DFT results

Task: estimate the HSE06 result for an O vacancy near the interface of monoclinic ZrO2(001) on amorphous SiO2 (0.6 Å into the amorphous SiO2 from interface 2, at a site bonded to 1 Si + 1 Zr) (remark: one site in one model; one charge is only metastable; this method missed its lab check).
Answer: optical level for charge -2 to -1, above the valence-band maximum of monoclinic ZrO2 4.71 eV, E_rel (q: -2 → -1, after the vertical transition) 0.84 eV and mass-weighted displacement ΔQ between charge states -1 and -2 2.2 amu^½ Å